{"formula": "the gas-phase protolysis Si(OCH3)4 + CH3CH2OH → Si(OCH2CH3)(OCH3)3 + CH3OH", "xc": "ωB97M-V//ωB97X-D3(BJ)", "Eckart tunneling correction factor for the highest transition state at 100 °C": 1.6, "Eckart tunneling correction factor for the highest transition state at 200 °C": 1.3, "Eckart tunneling correction factor for the highest transition state at 300 °C": 1.2, "Eckart tunneling correction factor for the highest transition state at 400 °C": 1.2}
{"formula": "the gas-phase protolysis Sc(Me-amd)Cp2 + CH3OH → Sc(CH3O)Cp2 + HMe-amd", "case": "HMe-amd: N,N'-dimethylacetamidine, Me-amd: N,N'-dimethylacetamidinate", "xc": "ωB97M-V//ωB97X-D3(BJ)", "Eckart tunneling correction factor for the highest transition state at 100 °C": 1, "Eckart tunneling correction factor for the highest transition state at 200 °C": 1, "Eckart tunneling correction factor for the highest transition state at 300 °C": 1, "Eckart tunneling correction factor for the highest transition state at 400 °C": 1}
{"formula": "RhCl3 + Si2H6 → Rh(SiH3)2Cl3 (gas phase, oxidative addition)", "xc": "ωB97M-V//ωB97X-D3(BJ)", "tunneling factor κ from the Eckart model at 100 °C for the triplet pathway's highest transition state": 1, "tunneling factor κ from the Eckart model at 200 °C for the triplet pathway's highest transition state": 1, "tunneling factor κ from the Eckart model at 300 °C for the triplet pathway's highest transition state": 1, "tunneling factor κ from the Eckart model at 400 °C for the triplet pathway's highest transition state": 1}
{"formula": "the gas-phase protolysis W(CH3)4(NH2)2 + NH3 → W(CH3)3(NH2)3 + CH4", "xc": "ωB97M-V//ωB97X-D3(BJ)", "Eckart tunneling correction factor for the highest transition state at 100 °C": 5.1, "Eckart tunneling correction factor for the highest transition state at 200 °C": 2.5, "Eckart tunneling correction factor for the highest transition state at 300 °C": 1.8, "Eckart tunneling correction factor for the highest transition state at 400 °C": 1.5}
{"formula": "the gas-phase ligand exchange GeCl3CH3 + Al(CH3)3 → GeCl2(CH3)2 + Al(CH3)2Cl", "xc": "ωB97M-V//ωB97X-D3(BJ)", "Eckart tunneling correction factor for the highest transition state at 100 °C": 1, "Eckart tunneling correction factor for the highest transition state at 200 °C": 1, "Eckart tunneling correction factor for the highest transition state at 300 °C": 1, "Eckart tunneling correction factor for the highest transition state at 400 °C": 1}
{"formula": "gas-phase proton-transfer reaction Mo(CH3O)F5 + CH3OH → Mo(CH3O)2F4 + HF", "xc": "ωB97M-V//ωB97X-D3(BJ)", "Eckart tunneling correction factor for the highest transition state at 100 °C": 1.1, "Eckart tunneling correction factor for the highest transition state at 200 °C": 1, "Eckart tunneling correction factor for the highest transition state at 300 °C": 1, "Eckart tunneling correction factor for the highest transition state at 400 °C": 1}
{"formula": "MoBr4 + Si2Cl6 → Mo(SiCl3)Br3 + SiBrCl3 (silylation, gas phase)", "xc": "ωB97M-V//ωB97X-D3(BJ)", "Eckart tunneling correction factor for the highest transition state at 100 °C": 1, "Eckart tunneling correction factor for the highest transition state at 200 °C": 1, "Eckart tunneling correction factor for the highest transition state at 300 °C": 1, "Eckart tunneling correction factor for the highest transition state at 400 °C": 1}
{"formula": "gas-phase proton-transfer reaction SnCl4 + CH3CH2OH → Sn(CH3CH2O)Cl3 + HCl", "xc": "ωB97M-V//ωB97X-D3(BJ)", "Eckart tunneling correction factor for the highest transition state at 100 °C": 1, "Eckart tunneling correction factor for the highest transition state at 200 °C": 1, "Eckart tunneling correction factor for the highest transition state at 300 °C": 1, "Eckart tunneling correction factor for the highest transition state at 400 °C": 1}
{"formula": "gas-phase proton-transfer reaction SiClF(CH3)2 + HF → SiClF2CH3 + CH4", "xc": "ωB97M-V//ωB97X-D3(BJ)", "Eckart tunneling correction factor for the highest transition state at 100 °C": 1.8, "Eckart tunneling correction factor for the highest transition state at 200 °C": 1.4, "Eckart tunneling correction factor for the highest transition state at 300 °C": 1.3, "Eckart tunneling correction factor for the highest transition state at 400 °C": 1.2}
{"formula": "gas-phase proton-transfer reaction MoO(OH)Cl3 + H2O → MoO(OH)2Cl2 + HCl", "xc": "ωB97M-V//ωB97X-D3(BJ)", "Eckart tunneling correction factor for the highest transition state at 100 °C": 1.3, "Eckart tunneling correction factor for the highest transition state at 200 °C": 1.2, "Eckart tunneling correction factor for the highest transition state at 300 °C": 1.1, "Eckart tunneling correction factor for the highest transition state at 400 °C": 1.1}
{"formula": "gas-phase proton-transfer reaction Ti(CH3O)Cl3 + CH3OH → Ti(CH3O)2Cl2 + HCl", "xc": "ωB97M-V//ωB97X-D3(BJ)", "Eckart tunneling correction factor for the highest transition state at 100 °C": 1.4, "Eckart tunneling correction factor for the highest transition state at 200 °C": 1.2, "Eckart tunneling correction factor for the highest transition state at 300 °C": 1.2, "Eckart tunneling correction factor for the highest transition state at 400 °C": 1.1}
{"formula": "the gas-phase protolysis MoHCp2I + HI → MoCp2I2 + H2", "xc": "ωB97M-V//ωB97X-D3(BJ)", "Eckart tunneling correction factor for the highest transition state at 100 °C": 1.1, "Eckart tunneling correction factor for the highest transition state at 200 °C": 1.1, "Eckart tunneling correction factor for the highest transition state at 300 °C": 1.1, "Eckart tunneling correction factor for the highest transition state at 400 °C": 1}
{"formula": "homogeneous gas-phase addition reaction Nb((CH3)3CN)(N(CH3)2)3 + BH3 → NbH(BH2NC(CH3)3)(N(CH3)2)3", "xc": "ωB97M-V//ωB97X-D3(BJ)", "Eckart tunneling correction factor for the highest transition state at 100 °C": 1, "Eckart tunneling correction factor for the highest transition state at 200 °C": 1, "Eckart tunneling correction factor for the highest transition state at 300 °C": 1, "Eckart tunneling correction factor for the highest transition state at 400 °C": 1}
{"formula": "gas-phase ligand-exchange reaction SnCl2 + SiH(CH3)3 → SnHCl + SiCl(CH3)3", "xc": "ωB97M-V//ωB97X-D3(BJ)", "Eckart tunneling correction factor for the highest transition state at 100 °C": 1, "Eckart tunneling correction factor for the highest transition state at 200 °C": 1, "Eckart tunneling correction factor for the highest transition state at 300 °C": 1, "Eckart tunneling correction factor for the highest transition state at 400 °C": 1}
{"formula": "gas-phase ligand-exchange reaction HfCl4 + SiF4 → HfCl3F + SiClF3", "xc": "ωB97M-V//ωB97X-D3(BJ)", "Eckart tunneling correction factor for the highest transition state at 100 °C": 1, "Eckart tunneling correction factor for the highest transition state at 200 °C": 1, "Eckart tunneling correction factor for the highest transition state at 300 °C": 1, "Eckart tunneling correction factor for the highest transition state at 400 °C": 1}
{"formula": "gas-phase reaction MoO2(acac)2 + SiH3NHSiH3 → MoO2(N(SiH3)2)(acac) + Hacac", "case": "second reactant: a molecular model of an imide bridge; surface modeled: silicon nitride; Hacac: acetylacetone (enol), acac: acetylacetonate", "xc": "ωB97M-V//ωB97X-D3(BJ) (ωB97X-V for some structures)", "Eckart tunneling correction factor for the highest transition state at 100 °C": 1, "Eckart tunneling correction factor for the highest transition state at 200 °C": 1, "Eckart tunneling correction factor for the highest transition state at 300 °C": 1, "Eckart tunneling correction factor for the highest transition state at 400 °C": 1}
{"formula": "gas-phase abstraction Ru(η4-C4H6)(η6-C6H5Et) + O → Ru(cyclo[C(CHCH3)CHCHCHCHCH])(CH2CHCHCH2) + OH", "case": "PhEt: ethylbenzene", "xc": "ωB97M-V//ωB97X-D3(BJ) (ωB97X-V for some structures)", "Eckart tunneling correction factor for the highest transition state at 100 °C": 1, "Eckart tunneling correction factor for the highest transition state at 200 °C": 1, "Eckart tunneling correction factor for the highest transition state at 300 °C": 1, "Eckart tunneling correction factor for the highest transition state at 400 °C": 1}
{"formula": "the gas-phase ligand exchange HfCl4 + BBr3 → HfBrCl3 + BBr2Cl", "xc": "ωB97M-V//ωB97X-D3(BJ)", "Eckart tunneling correction factor for the highest transition state at 100 °C": 1, "Eckart tunneling correction factor for the highest transition state at 200 °C": 1, "Eckart tunneling correction factor for the highest transition state at 300 °C": 1, "Eckart tunneling correction factor for the highest transition state at 400 °C": 1}
{"formula": "the gas-phase ligand exchange Pt(CH2CHCH2)2 + SiH3N(CH3)2 → Pt(CH2CHCH2)(N(CH3)2) + SiH3CH2CHCH2", "xc": "ωB97M-V//ωB97X-D3(BJ)", "Eckart tunneling correction factor for the highest transition state at 100 °C": 1, "Eckart tunneling correction factor for the highest transition state at 200 °C": 1, "Eckart tunneling correction factor for the highest transition state at 300 °C": 1, "Eckart tunneling correction factor for the highest transition state at 400 °C": 1}
{"formula": "homogeneous gas reaction WO2Cl2 + H2S → WO(OH)(SH)Cl2 (addition route)", "xc": "ωB97M-V//ωB97X-D3(BJ)", "Eckart tunneling correction factor for the highest transition state at 100 °C": 6.8, "Eckart tunneling correction factor for the highest transition state at 200 °C": 3, "Eckart tunneling correction factor for the highest transition state at 300 °C": 2, "Eckart tunneling correction factor for the highest transition state at 400 °C": 1.7}
{"formula": "gas-phase proton-transfer reaction Ta(CH3)3Cl2 + N2H4 → Ta(NH2NH)(CH3)2Cl2 + CH4", "xc": "ωB97M-V//ωB97X-D3(BJ)", "Eckart tunneling correction factor for the highest transition state at 100 °C": 3.6, "Eckart tunneling correction factor for the highest transition state at 200 °C": 2.2, "Eckart tunneling correction factor for the highest transition state at 300 °C": 1.7, "Eckart tunneling correction factor for the highest transition state at 400 °C": 1.5}
{"formula": "the gas-phase ligand exchange WH2(O)F2 + BH3 → WH3(O)F + BH2F", "xc": "ωB97M-V//ωB97X-D3(BJ)", "Eckart tunneling correction factor for the highest transition state at 100 °C": 1, "Eckart tunneling correction factor for the highest transition state at 200 °C": 1, "Eckart tunneling correction factor for the highest transition state at 300 °C": 1, "Eckart tunneling correction factor for the highest transition state at 400 °C": 1}
{"formula": "gas-phase proton-transfer reaction B(CH3)3 + HBr → BBr(CH3)2 + CH4", "xc": "ωB97M-V//ωB97X-D3(BJ)", "Eckart tunneling correction factor for the highest transition state at 100 °C": 1.8, "Eckart tunneling correction factor for the highest transition state at 200 °C": 1.4, "Eckart tunneling correction factor for the highest transition state at 300 °C": 1.3, "Eckart tunneling correction factor for the highest transition state at 400 °C": 1.2}
{"formula": "RhCl(CO) + HF → RhHClF(CO) (gas phase, oxidative addition)", "xc": "ωB97M-V//ωB97X-D3(BJ)", "Eckart κ(T) at T = 100 °C for the highest TS of the reaction on the singlet surface": 2.2, "Eckart κ(T) at T = 200 °C for the highest TS of the reaction on the singlet surface": 1.6, "Eckart κ(T) at T = 300 °C for the highest TS of the reaction on the singlet surface": 1.4, "Eckart κ(T) at T = 400 °C for the highest TS of the reaction on the singlet surface": 1.3}
{"formula": "gas-phase reaction Mo(cyclo[CH2CHCHCHCHCHCH])(CO)2 + Si(CH3)(OSiH3)3 → Mo(cyclo[CH2CHCHCHCHCHCH])(Si(OSiH3)3)(CH3)(CO)2", "case": "second reactant: a molecular model of a methyl; surface modeled: a low-k organosilicate", "xc": "ωB97M-V//ωB97X-D3(BJ)", "Eckart tunneling correction factor for the highest transition state at 100 °C": 1, "Eckart tunneling correction factor for the highest transition state at 200 °C": 1, "Eckart tunneling correction factor for the highest transition state at 300 °C": 1, "Eckart tunneling correction factor for the highest transition state at 400 °C": 1}
{"formula": "gas-phase proton-transfer reaction BBrF2 + HF → BF3 + HBr", "xc": "ωB97M-V//ωB97X-D3(BJ)", "Eckart tunneling correction factor for the highest transition state at 100 °C": 1.7, "Eckart tunneling correction factor for the highest transition state at 200 °C": 1.4, "Eckart tunneling correction factor for the highest transition state at 300 °C": 1.3, "Eckart tunneling correction factor for the highest transition state at 400 °C": 1.2}
{"formula": "gas-phase ligand exchange MoO2(acac)2 + Al(CH3)2Cl → MoO2(acac)Cl + Al(acac)(CH3)2", "case": "acac: acetylacetonate", "xc": "ωB97M-V//ωB97X-D3(BJ)", "Eckart tunneling correction factor for the highest transition state at 100 °C": 1, "Eckart tunneling correction factor for the highest transition state at 200 °C": 1, "Eckart tunneling correction factor for the highest transition state at 300 °C": 1, "Eckart tunneling correction factor for the highest transition state at 400 °C": 1}
{"formula": "gas-phase addition Mo((CH3)3CN)2Cl2 + H2O → Mo((CH3)3CNH)((CH3)3CN)(OH)Cl2", "xc": "ωB97M-V//ωB97X-D3(BJ)", "Eckart tunneling correction factor for the highest transition state at 100 °C": 4.6, "Eckart tunneling correction factor for the highest transition state at 200 °C": 2.5, "Eckart tunneling correction factor for the highest transition state at 300 °C": 1.8, "Eckart tunneling correction factor for the highest transition state at 400 °C": 1.5}
{"formula": "Pt(acac)2 + SiHCl3 → Pt(SiCl3)(acac) + Hacac (gas-phase silylation)", "case": "Hacac: acetylacetone (enol), acac: acetylacetonate", "xc": "ωB97M-V//ωB97X-D3(BJ)", "Eckart tunneling correction factor for the highest transition state at 100 °C": 1, "Eckart tunneling correction factor for the highest transition state at 200 °C": 1, "Eckart tunneling correction factor for the highest transition state at 300 °C": 1, "Eckart tunneling correction factor for the highest transition state at 400 °C": 1}
{"formula": "the gas-phase ligand exchange BBr(CH2CH3)2 + Zn(C2H5)2 → B(CH2CH3)3 + Zn(C2H5)Br", "xc": "ωB97M-V//ωB97X-D3(BJ)", "Eckart tunneling correction factor for the highest transition state at 100 °C": 1, "Eckart tunneling correction factor for the highest transition state at 200 °C": 1, "Eckart tunneling correction factor for the highest transition state at 300 °C": 1, "Eckart tunneling correction factor for the highest transition state at 400 °C": 1}
{"formula": "Ru(CH2CHCH2)2 + CH4 → RuH(CH2CHCH2)2(CH3) (gas phase, oxidative addition)", "xc": "ωB97M-V//ωB97X-D3(BJ)", "Eckart tunneling correction factor for the highest transition state at 100 °C": 1.4, "Eckart tunneling correction factor for the highest transition state at 200 °C": 1.2, "Eckart tunneling correction factor for the highest transition state at 300 °C": 1.2, "Eckart tunneling correction factor for the highest transition state at 400 °C": 1.1}
{"formula": "the gas-phase protolysis AlH(CH3)2 + (CH3)2NNH2 → Al(CH3N(CH3)NH)(CH3)2 + H2", "xc": "ωB97M-V//ωB97X-D3(BJ)", "Eckart tunneling correction factor for the highest transition state at 100 °C": 0.66, "Eckart tunneling correction factor for the highest transition state at 200 °C": 0.69, "Eckart tunneling correction factor for the highest transition state at 300 °C": 0.71, "Eckart tunneling correction factor for the highest transition state at 400 °C": 0.73}